Calculated properties

r²SCAN-D4//ωB97X-D3(BJ) run on the gas-phase dissociative electron attachment e⁻ + CoBr(CO) → Co(CO) + Br⁻ (remark: not checked against measurements) finished: 0 K thermochemical threshold energy = 0.81 eV
rev-vdW-DF2 run on CHC adsorbed on Si-terminated C54-TiSi2(111) finished: shortest adsorbate-to-substrate C–Si bond distance = 1.94 angstrom, shortest adsorbate-to-substrate C–Ti bond distance = 2.22 angstrom, d_C–C of the adsorbed species = 1.48 angstrom, r(C–H) within the adsorbate = 1.10 angstrom
PBE0-D3(BJ)//ωB97X-D3(BJ) run on gas-phase dissociative electron attachment e⁻ + CoCp(CNMe) → Co(CNMe)⁻ + Cp, CNMe: methyl isocyanide (remark: not checked against measurements; the double hybrid and the other functionals disagree; a ground state's spin is unsure) finished: 0 K thermochemical threshold energy = 3.33 eV
scalar-relativistic CCSD(T) run on two-atom system of uncharged Ba and Bi in free space, lowest electronic state found, relative to the separate atoms (remark: not checked against measurements) finished: interatomic potential energy U(r) at r = 0.45 Å = 6810.5 eV, interatomic potential energy U(r) at r = 0.5 Å = 4965.9 eV, interatomic potential energy U(r) at r = 0.6 Å = 2759.6 eV, interatomic potential energy U(r) at r = 0.7 Å = 1616.0 eV, interatomic potential energy U(r) at r = 0.8 Å = 999.2 eV, interatomic potential energy U(r) at r = 0.9 Å = 633.6 eV
r2SCAN run on heavily aluminum-doped β-Ga2O3 (C2/m) with dopants occupying 4.17% of the gallium sites (1.6×10²¹ atoms/cm³), periodic array of neutral dopants, site beside 6 O, at the undoped r2SCAN lattice, site symmetry m (remark: not checked against measurements; another form is close in energy, and other methods may prefer it) finished: average distance from Al to its nearest neighbors = 1.935 angstrom, shortest Al nearest-neighbor distance = 1.882 angstrom, max. Al NN distance = 2.002 angstrom, Al offset from the regular lattice position = 0.03 angstrom, mean undoped-host bond length at the substitution site = 1.998 angstrom, mean stress-free linear lattice strain = -0.191 %
HSE06 run on water molecule taken up intact or as two OH groups by an amorphous oxide of indium, gallium and zinc in the atomic ratio 4:1:1, at a site beside a void where it rests at charge 0 as two hydroxyls, with O bonded to In at 2.06 Å, In at 2.18 Å, and O bonded to Zn at 1.98 Å, In at 2.10 Å (remark: a learned potential made the glass; not checked against measurements, and a related check on crystals missed; one site in one model; includes a lasting rearrangement of the glass) finished: E_2OH − E_molecule = -1.24 eV
ωB97M-V//ωB97X-D3(BJ) run on reaction C2F3(g) + e⁻ → C2F2(g) + F⁻(g), parent molecule: trifluorovinyl radical (remark: not checked against measurements) finished: 0 K thermochemical threshold energy = -0.16 eV
r²SCAN with semicore states run on amorphous In-Ga-O with In:Ga = 1:2, O atom (bonded to 2 In and 2 Ga at 1.96 to 2.18 Å), defect-free, quenched sample 1 (remark: such values missed their lab check; a learned potential made the glass) finished: C_Q(¹⁷O) = -3.30 MHz
HSE06 ΔSCF on r²SCAN geometries run on beta-Si3N4, Hg on the Si site (Hg_Si), charge -2, atom: N with 2 Si at 1.63 to 1.64 Å and 1 Hg at 2.09 Å, 2.1 Å from the defect (remark: such values missed their lab check) finished: N 1s BE shift referenced to the same crystallographic site in the pristine host = -2.55 eV, N 1s core-level binding energy shift relative to the average over N sites in the perfect crystal = -2.45 eV
PW6B95-D3(BJ)//ωB97X-D3(BJ) run on gas-phase reaction HfCp2Cl2 + HOSiH2OSiH2OH → Hf(OSiH2OSiH2OH)Cp2Cl + HCl, second reactant: a molecular model of a pair of neighbouring silanols; surface modeled: silica (remark: not checked against measurements; the saddle lies below the separated products; a proton relay through the neighboring OH wasn't searched, and can be far lower; a lower saddle may exist) finished: activation enthalpy at 298 K relative to the separated reactants on the singlet surface = -16.1 kJ/mol
RPBE on rescaled r²SCAN geometries run on NbAs (space group I41md), free-standing 1.77 nm thick (001) film, 12 atomic layers, unlike faces with the top one Nb-terminated, with 8.3 N atoms/nm² adsorbed in an ordered layer on the top face, 300 K, current along the less conductive in-plane <100> axis (remark: not checked against measurements) finished: ballistic conductance per unit width = 6.32 G₀/nm, ballistic conductance per unit cross-sectional area = 0.275 ×10¹⁵ S/m², Sharvin conductance per unit area relative to the bulk value = 5.14, conductivity relative to bulk at the same constant relaxation time = 4.10, ballistic conductance ratio G/G_clean (same crystallographic direction) = 1.02
r2SCAN run on underdense amorphous InGaZnO4 of density 5.24 g/cm³, O atom (bonded to 2 Ga and 1 Zn; 3.71 Å from the defect) at interstitial H (charge +1; as a hydroxyl; nearest metals Ga at 2.5 Å, Zn at 2.5 Å, Zn at 2.9 Å, In at 3.1 Å and In at 3.4 Å) (remark: not checked against measurements; a learned potential made the glass; without the cell's charged background, about 0.2 eV higher per unit of positive charge; with the core hole its sign may differ) finished: initial-state O 1s binding energy relative to the average for oxygen in the defect-free film = -0.34 eV, O 1s binding energy shift in the initial-state approximation, relative to the same atom without the defect = 0.15 eV
ωB97X-D3(BJ) run on gas-phase ZnCl2 + AlI3 ligand-exchange product complex before dissociation into ZnClI and AlClI2, singlet finished: Al-Cl bond distance (bond that forms during the reaction) = 2.18 angstrom, Mayer bond order for the aluminum–chlorine bond established in the course of the reaction = 0.86
PBEsol + a Boltzmann size-effect model run on L21 Ni2ScAl, averaged over orientations, single crystal with fully diffuse surfaces (remark: not checked against measurements; its bulk resistivity comes from a calculation that missed its lab check) finished: resistivity of a 5 nm wide square wire at 295 K = 32.6 μΩ-cm, resistivity of a 10 nm wide square wire at 295 K = 22.3 μΩ-cm, resistivity of a 20 nm wide square wire at 295 K = 17.3 μΩ-cm, resistivity of a 50 nm wide square wire at 295 K = 14.5 μΩ-cm
r2SCAN run on ordered Hf0.5Zr0.5O2 (space group Pc, no. 7), N on the O site complexed with C on the O site (N_O–C_O), an ordered alloy, in its lowest form at each charge (remark: the supercell may bias an open shell's anisotropy; not checked against measurements) finished: formation energy sensitivity to equibiaxial tensile strain in the (001) plane for the defect with charge 0, ∂E_form/∂ε = -317 meV/%, ∂E_form/∂ε for [100] uniaxial loading with free lateral relaxation, tensile strain positive, charge 0 = -122 meV/%
transition-state theory on PBEsol with r²SCAN+rVV10's prefactor run on one adsorbed Nb atom on an Mo(110) substrate (remark: the same calculation in r2SCAN+rVV10 missed its lab check on barriers) finished: site-to-site jump frequency per path along the easiest direction at 25 °C = 35000 s⁻¹, site-to-site jump frequency per path along the easiest direction at 100 °C = 1.2e+06 s⁻¹, site-to-site jump frequency per path along the easiest direction at 250 °C = 7.1e+07 s⁻¹, site-to-site jump frequency per path along the easiest direction at 400 °C = 6.7e+08 s⁻¹
HSE06 + one-dimensional multiphonon theory run on alpha-quartz SiO2 (space group P3221), S on O's site next to a vacancy of O, net spin 1 μB at charge +1 and 0 μB at charge 0, in a metastable form at charge 0 (remark: one charge is never the lowest (negative U); other routes probably dominate; such values missed their lab check badly, and real capture can be far faster) finished: electron-capture cross section of the +1 charge state at 300 K, direct multiphonon process = 3.1e-16 cm², electron-capture cross section of the +1 charge state at 150 K, direct multiphonon process = 1.9e-16 cm², electron-capture cross section of the +1 charge state at 450 K, direct multiphonon process = 6.7e-16 cm², direct multiphonon rate coefficient for electron capture at T = 300 K into the defect with initial charge q = +1 = 5.1e-09 cm³/s, E_a of the electron capture cross section around 300 K, defect initially in charge state +1 = 0.04 eV
r²SCAN+rVV10//rev-vdW-DF2 run on Si2H6 adsorbed on Si-terminated tetragonal MoSi2(112) (remark: the same calculation in rev-vdW-DF2 missed its lab check) finished: adsorption energy, with more negative values meaning stronger binding = -0.38 eV, formation energy relative to SiH4(g) and H2(g) = -0.25 eV
r²SCAN+rVV10 run on monoclinic (P21/c) HfO2 with Gd on 3.12% and Sc on 3.12% of cation sites and compensating vacancies on 1.56% of O sites, stress-free, one quasi-random Hf30GdScO63 cell (remark: not checked against measurements) finished: relative energy with respect to the ferroelectric Pca2_1 phase = -38.8 meV per formula unit
BEEF-vdW on rescaled rev-vdW-DF2 geometries run on Ta(110) slab with a single N-for-Ta substitution at 4.6 Å depth, N relaxes off the site (remark: the same calculation in rev-vdW-DF2 missed its lab check on pure metals) finished: substitution energy of N for Ta (N referenced to gas-phase NH3 minus 3/2 H2, Ta to solid Ta) = 1.01 eV
ωB97M-V//PBE0-D3(BJ) run on gaseous Pt(MeCp)Me3 finished: spin multiplicity of the ground state = 1
rev-vdW-DF2 run on SiICH2CHCH2* → SiCH2CHCH2* + I* on the Si-terminated NiSi2(111) surface (remark: not checked against measurements) finished: reaction energy at infinite separation of the adsorbed species = -0.02 eV
PBEsol on rescaled r²SCAN geometries run on TaP (space group I41md, no. 109), free-standing (112) nanofilm (thickness 1.74 nm), 16 atomic layers, unlike faces with the top one Ta-terminated (remark: functionals differ widely on its moments) finished: max. site magnetic moment = 0.00 μ_B
transition-state theory on ωB97M-V//r²SCAN+rVV10 run on stepped (0001) surface of 4H-SiC (bilayer step height), all other surface sites capped by H, reaction C3H8(g) → CH(CH3)2* + H* (dissociative adsorption; CH(CH3)2 goes to the Si atom and H to the C atom) at an atom of a step's edge and a top atom bonded to it (bare C and bare Si), 2.62 nm² cell (remark: r2SCAN+rVV10 missed its lab check on barriers) finished: log10 k (s⁻¹) for barrier crossing from the adsorbed state, 1100 °C = 8.7, log10 k (s⁻¹) for barrier crossing from the adsorbed state, 1350 °C = 9.4